Computed values

normal spinel Mg2O4Ti, gap: G0W0 by the Bethe-Salpeter equation (on r2SCAN's bands, from G0W0's gap) => calculated E_opt (lowest bright exciton, QP gap from G0W0) 5.61 eV
Br5Cs2NbO in I4mm, gap: G0W0 by the Bethe-Salpeter equation (on r2SCAN's bands, from G0W0's gap) => calculated E_opt (lowest bright exciton, QP gap from G0W0) 3.06 eV
BF4Li in I4_1/amd, gap: G0W0 by the Bethe-Salpeter equation (on r2SCAN's bands, from G0W0's gap) => calculated E_opt (lowest bright exciton, QP gap from G0W0) 13.20 eV
K2NaAlH5 in C2, gap: G0W0 by the Bethe-Salpeter equation (on r2SCAN's bands, from G0W0's gap) => calculated E_opt (lowest bright exciton, QP gap from G0W0) 0.98 eV
Li2O4W in I-42d, gap: G0W0 by the Bethe-Salpeter equation (on r2SCAN's bands, from G0W0's gap) => calculated E_opt (lowest bright exciton, QP gap from G0W0) 5.55 eV